ScAlSiO5 (space group P21/c) by r²SCAN => V/N 11 Å3/atom
iron monoxide (FeO) (space group P42/mmc), transition: Néel by HSE06 fit to orders => Curie–Weiss temperature Θ_CW from a spin-model fit to HSE06 energies of magnetic orders -405 K [measured: FeO (Fm-3m): Curie-Weiss temperature -570 K (fcc magnetic ion lattice)]